With HSE06, we obtain for Au incorporated on the Ga sublattice (Au_Ga) in hexagonal GaN (charge +1, spin 3/2, about C3v symmetry, nucleus: Ga with 4 N at 1.94 to 1.96 Å, 3.23 Å from the atom with the most spin, mean of 3 alike) a quadrupole coupling eQVzz/h of ⁶⁹Ga of 11.6 MHz, a field-gradient asymmetry η of 0.11, a net spin on the atom (in its Voronoi cell) of 0.002 electrons, a net s spin on the atom (in its PAW sphere) of -0.003 electrons, a net p spin on the atom (in its PAW sphere) of -0.002 electrons and a net d spin on the atom (in its PAW sphere) of 0.006 electrons.